Compound & Symmetry & System & Theory & Remark & Result \\
\hline
CsRb3RhO4 & Cm, no. 8 & - & MACE-MPA-0 (machine-learned potential) & - & transverse sound velocity vt of the polycrystalline aggregate 1.613 km s⁻¹; ΘD (elastic) 188.0 K \\
Ga2AlPSb2 & I-4m2, no. 119 & neutral Al vacancy, 30-atom host supercell, chemical potentials taken from the elemental phases & GGA-PBEsol & - & ΔEf 1.76 eV \\
Cu2InAlTe4(100) slab & I-42m, no. 121 & 15.2 Å slab & WC & doubtful: it includes the strain energy of another functional's geometry & surface energy per unit area 0.60 J/m^2 \\
Mg2RuPt9 & P4/mmm & neutral Pt vacancy (site 3 of 4), 24-atom cell, from the pure elements & SCAN & doubtful: it includes the strain energy of another functional's geometry & ΔEf 1.94 eV \\
Cd3S2Te(010) slab & Fdd2, no. 43 & 19.2 Å slab & HISS+SOC & doubtful: it includes the strain energy of another functional's geometry & surface energy per unit area 0.32 J/m^2 \\
RhIrAl4 & P4/mmm, no. 123 & Ru dopant on a Rh site, on 1 of 4 sublattice sites & DFT-LDA & - & DOS within ~0.4 eV of EF 0.343 states/eV per atom \\
Hf2ZrTiN4(11-20) slab & R-3m, no. 166 & 7.9 Å slab & r2SCAN+rVV10 & - & surface energy per unit area 3.18 J/m^2 \\
hexagonal lanthanum(III) oxide & P-3m1, no. 164 & S dopant on an O site (6-fold site), on 1 of 18 sublattice sites & r2SCAN meta-GGA & - & energy of substitution 1.89 eV \\
MnCo4Ga3 & Pmmm, no. 47 & neutral antisite Ga on the Mn sublattice, 32-atom host supercell, chemical potentials taken from the elemental phases & r2SCAN meta-GGA & doubtful & ΔEf 0.14 eV \\
Sc3Pt2Au & P4/mmm, no. 123 & - & r2SCAN+SOC & - & DOS within ~0.4 eV of EF 0.564 states/eV per atom \\
ZrTa2NbN4 & P-6m2, no. 187 & - & HSE06 hybrid DFT & doubtful: it includes the strain energy of another functional's geometry & formation energy from the elements -1.35 eV per atom \\
ZrSb & Cmcm, no. 63 & neutral Zr vacancy (10-fold site), 36-atom supercell & r2SCAN+D3(BJ)-ATM & - & DOS within ~0.4 eV of EF 0.594 states/eV per atom \\
GaAl2N2P & P3m1 & - & OFR2 & - & DOS within ~0.4 eV of EF 0.048 states/eV per atom \\
ZrTi2Al5 & I4/mmm, no. 139 & - & HSE06 hybrid DFT & - & DOS within ~0.4 eV of EF 0.368 states/eV per atom \\
RbTlCdSe2(010) slab & C2/m, no. 12 & 6.6 Å slab & HSE06 hybrid DFT & - & ionization potential 4.42 eV \\
SrNiCuSi(11-20) slab & P-6m2, no. 187 & 8.1 Å slab & GAM & doubtful: it includes the strain energy of another functional's geometry & surface energy per unit area 1.07 J/m^2 \\
Ti2ZnSn & I4/mmm & (100) surface, 6.0 Å film & r2SCAN+D3(BJ) & - & surface energy per unit area 1.81 J/m^2 \\
SrPdNiSb2 & P4/nmm, no. 129 & - & SevenNet-l3i5 (machine-learned potential) & - & frequency of the lowest Γ-point optical mode (negative values denote imaginary frequencies) -59.03 cm⁻¹ \\
In2Al3P5 & I-4m2 & neutral In-on-Al antisite (site 2 of 2), 30-atom cell & HSE06 hybrid DFT & - & calculated width of the largest electronic gap close to EF 2.124 eV; calculated HOMO-LUMO gap 2.124 eV \\
Rh2In5 & C2/m, no. 12 & - & HSE06 hybrid DFT & doubtful: it includes the strain energy of another functional's geometry & formation energy from the elements -0.44 eV per atom \\
HfMn2Ga5 & C2/m, no. 12 & Ta dopant on a Hf site, on 1 of 4 sublattice sites & r2SCAN+rVV10 & - & DOS within ~0.4 eV of EF 0.353 states/eV per atom; spin polarization ratio near the Fermi energy -11.14 %; total spin moment per cell 24.03 μB; maximum atom-resolved spin moment 3.268 μB \\
Ag2HgGeTe4 & I-4 & Pt substituting for Ag (site 1 of 2), 1 in 8 & r2SCAN+rVV10 & - & calculated HOMO-LUMO gap 0.000 eV \\
CaRuSn(100) slab & P4/nmm, no. 129 & 9.0 Å slab & GGA-PBEsol & - & DOS within ~0.2 eV of EF 0.711 states/eV per atom \\
AgCdGaTe3 & Cm & - & MACE-MPA-0+D3(BJ) (machine-learned potential) & without LO-TO splitting & highest-frequency Γ mode without LO–TO splitting 206 cm⁻¹ \\